## trigonal TlMnSbI6 (space group #149), (11-20)-oriented surface, 7.5 Å film
HSE results
ionization potential (IP): 6.78 eV

## orthorhombic BaPd2Al5 intermetallic (space group #71), (010)-oriented surface, 18.3 Å film
BEEF-vdW results
D(E) averaged from about 0.2 eV below to about 0.2 eV above EF: 0.393 states/eV per atom

## tetragonal rubidium scandium oxide (RbScO2) (space group #122), (110)-oriented surface, 8.4 Å film
r²SCAN+D3(BJ) results
surface energy σ: 1.18 J/m2

## monoclinic Sn3Ge8Si3 (space group #8), gallium incorporated on the germanium sublattice (site 5 of 8), 1 in 16
r²SCAN results
D(E) averaged from about 0.4 eV below to about 0.4 eV above EF: 0.123 states/eV per atom

## monoclinic Co2Pd4NiPt intermetallic (space group #6)
PET-OMat-S (machine-learned potential) results
cell volume per atom: 13.9 Å3/atom

## hexagonal W3MoS6Se2 (space group #187), neutral selenium vacancy, 36-atom cell, from the pure elements
r²SCAN+rVV10 results
E_f: 2.80 eV

## tetragonal LaIrGe2Si (space group #107), (100)-oriented surface, 6.6 Å film
SevenNet-0 (machine-learned potential) results
surface energy σ: 0.88 J/m2

## trigonal BaIrSbO6 (space group #149), (11-20)-oriented surface, 8.0 Å film
r²SCAN+D3(BJ) results
electron affinity: 5.38 eV